Calculated properties

Compound & Symmetry & System & Method & Remark & Result \\
\hline
In₃Al₃AsSb₅ & Pmm2 & neutral antisite antimony on the indium sublattice (Sb_In) (site 3 of 3), relative to the pure elements, supercell of 24 atoms & DFT (PBEsol) & - & defect formation enthalpy ΔHf 1.49 eV \\
RuNiSi₂ & P2₁ & - & PET-OMat-S (machine-learned potential) & - & G_Hill 92.66 GPa; Young's modulus (Voigt–Reuss–Hill average) 242.5 GPa; Poisson's ratio from the Hill-averaged bulk and shear moduli 0.309; longitudinal sound speed in the polycrystalline material 6.766 km/s; transverse wave speed cT in a polycrystalline solid 3.559 km/s; elastic-constant Debye temperature TD 513.9 K \\
CuAlW₂O₈ & C2/c & - & DFT (PBEsol) & - & mean atomic volume 10.4 Å³/atom \\
(100)-oriented CaC2-type lanthanum dicarbide surface & - & 9.7 Å thin film & DFT (PBE) & doubtful: it includes the strain energy of another functional's geometry & specific surface energy 1.13 J/m2 \\